compound  space group  case  method  remark  formation energy [eV]
LaAuS2  Pc  neutral S vacancy (next to 2 Au), 32-atom cell, from the pure elements  HSE06 hybrid DFT  -  2.52
Pb2Cd2SSe3  P1, #1  Va_Cd[0] defect (next to 2 S and 2 Se), pure-element reservoirs, 32-atom supercell  r²SCAN+rVV10  doubtful: it includes the strain energy of another functional's geometry  3.38
NbOBrI2  C2, #5  Va_I[0] defect (site 1 of 2), pure-element reservoirs, 30-atom supercell  SevenNet-0+D3(BJ) (machine-learned potential)  -  1.21
Sr2Sc2O5  C2/m, #12  Va_O[0] defect (4-fold site), pure-element reservoirs, 36-atom supercell  HSE06 hybrid DFT  -  6.28
Y8CTe3S3  R-3m, #166  Va_Te[0] defect, pure-element reservoirs, 30-atom supercell  DFT (PBEsol)  -  3.39
La2ScRh4P3  P-4m2, #115  Sc_Rh[0] defect (site 1 of 3), pure-element reservoirs, 30-atom supercell  r2SCAN meta-GGA  -  -0.01
PtNiCuAl  Pmmm, #47  Va_Cu[0] defect, pure-element reservoirs, 32-atom supercell  HSE06 hybrid DFT  doubtful: it includes the strain energy of another functional's geometry  1.50
Mg6YTi  P4/mmm, #123  Va_Ti[0] defect, pure-element reservoirs, 32-atom supercell  DFT (PBEsol)  -  0.37